Computed values

[MEAM (force field)] osbornite (TiN), +1.5% (001) biaxial strain: energy relative to the unstrained structure = 8.808 meV atom⁻¹, average in-plane stress (tensile positive) = 9.452 GPa
[MACE-MPA-0+D3(BJ) (machine-learned potential)] γ-GaSe [R3m], +1.5% biaxial strain in the (0001) plane, other dimensions held: energy relative to the unstrained structure = 3.853 meV atom⁻¹, average in-plane stress (tensile positive) = 1.608 GPa
[PET-OMat-S (machine-learned potential)] trigonal HgCd2S2Se [P3m1, No. 156], -2.4% (0001) biaxial strain: energy relative to the unstrained structure = 8.827 meV atom⁻¹, average in-plane stress (tensile positive) = -2.152 GPa
[optB88-vdW] rock-salt LaAs [Fm-3m], +0.5% uniaxial strain along [110]: energy relative to the unstrained structure = 0.213 meV atom⁻¹, longitudinal stress in uniaxial tension (+) or compression (−) = 0.458 GPa
[PBE] tetragonal Hf2ZrTiO8 [P-42m, No. 111], uniaxial strain ∥ [100]: +1.6%, transverse dimensions constant: energy relative to the unstrained structure = 2.756 meV atom⁻¹, longitudinal stress in uniaxial tension (+) or compression (−) = 5.115 GPa
[SevenNet-0 (machine-learned potential)] orthorhombic YRe2SiC [Cmcm, No. 63], +2% biaxial (001) strain at constant perpendicular cell length: energy relative to the unstrained structure = 15.88 meV atom⁻¹, average in-plane stress (tensile positive) = 7.805 GPa
[PET-OMat-S (machine-learned potential)] orthorhombic CaMoO3 [Cmcm, No. 63], -1.5% (001) biaxial strain (remark: doubtful: it relaxed to a cell whose proportions differ from the given one's by over 8%): energy relative to the unstrained structure = 4.642 meV atom⁻¹, average in-plane stress (tensile positive) = -4.180 GPa
[PBEsol] tetragonal GeSiO4 [I4_1md, No. 109], +1% biaxial (001) strain at constant perpendicular cell length (remark: doubtful): energy relative to the unstrained structure = 2.351 meV atom⁻¹
[SevenNet-0 (machine-learned potential)] layered LiCoO2 [R-3m], +1.5% uniaxial strain along [0001]: energy relative to the unstrained structure = 0.594 meV atom⁻¹, longitudinal stress in uniaxial tension (+) or compression (−) = 1.537 GPa
[MEAM (force field)] L12 Pd3Fe [Pm-3m], -1.2% biaxial strain in the (001) plane: energy relative to the unstrained structure = 2.041 meV atom⁻¹, average in-plane stress (tensile positive) = -1.968 GPa
[PBE] monoclinic Pb4S2SeTe [P2/m, No. 10], -1% (001) biaxial strain: energy relative to the unstrained structure = 1.415 meV atom⁻¹, average in-plane stress (tensile positive) = -0.732 GPa
[PBE+D3(BJ)] tetragonal RbPb2I5 [I4/mcm, No. 140], +2.25% (110) biaxial strain: energy relative to the unstrained structure = 3.955 meV atom⁻¹, average in-plane stress (tensile positive) = 0.713 GPa
[r²SCAN] tetragonal HfZrTi2O8 [P422, No. 89], -1.5% [110] uniaxial strain: energy relative to the unstrained structure = 1.526 meV atom⁻¹, longitudinal stress in uniaxial tension (+) or compression (−) = -2.927 GPa
[PET-OMat-S (machine-learned potential)] tetragonal RhNiCu [I4mm, No. 107], +2% biaxial (001) strain at constant perpendicular cell length: energy relative to the unstrained structure = 11.37 meV atom⁻¹, average in-plane stress (tensile positive) = 7.028 GPa
[PET-MAD-S 1.6 (machine-learned potential)] monoclinic TiNbN2 [C2/m, No. 12], +1.5% [010] uniaxial strain: energy relative to the unstrained structure = 1.970 meV atom⁻¹, longitudinal stress in uniaxial tension (+) or compression (−) = 4.217 GPa
[GFN1-xTB (tight binding)] tetragonal Al5As4Sb [I-4m2, No. 119], +1% biaxial (001) strain at constant perpendicular cell length: energy relative to the unstrained structure = 1.990 meV atom⁻¹, average in-plane stress (tensile positive) = 1.379 GPa
[MACE-MPA-0+D3(BJ) (machine-learned potential)] tetragonal Sr2HfTiO6 [P4mm, No. 99], +4.5% biaxial (001) strain at constant perpendicular cell length: energy relative to the unstrained structure = 58.38 meV atom⁻¹, average in-plane stress (tensile positive) = 14.11 GPa
[SevenNet-l3i5 (machine-learned potential)] ScInSi2O7 [C2], +2% biaxial strain in the (001) plane, other dimensions held: energy relative to the unstrained structure = 9.816 meV atom⁻¹, average in-plane stress (tensile positive) = 6.208 GPa
[PBEsol+D3] Te-I, +0.75% (0001) biaxial strain: energy relative to the unstrained structure = 0.482 meV atom⁻¹, average in-plane stress (tensile positive) = 0.372 GPa
[SevenNet-l3i5+D3(BJ) (machine-learned potential)] monoclinic Ge2SiN4 [P2_1/m, No. 11], -0.8% (010) biaxial strain: energy relative to the unstrained structure = 1.971 meV atom⁻¹, average in-plane stress (tensile positive) = -3.382 GPa
[PBEsol] SrMg3 [P63/mmc], +2.25% biaxial strain in the (0001) plane (remark: doubtful): energy relative to the unstrained structure = 3.961 meV atom⁻¹
[PET-OMat-S (machine-learned potential)] A15 Mo3Os [Pm-3n, No. 223], +1.2% (001) biaxial strain: energy relative to the unstrained structure = 6.371 meV atom⁻¹, average in-plane stress (tensile positive) = 5.592 GPa
[PBE] MgZn2O3 [P3m1], +2.25% biaxial strain in the (0001) plane, other dimensions held: energy relative to the unstrained structure = 10.50 meV atom⁻¹, average in-plane stress (tensile positive) = 5.989 GPa
[PET-MAD-S 1.6 (machine-learned potential)] tetragonal Zr3GeO8 [I-42m, No. 121], +2% [110] uniaxial strain: energy relative to the unstrained structure = 4.098 meV atom⁻¹, longitudinal stress in uniaxial tension (+) or compression (−) = 5.846 GPa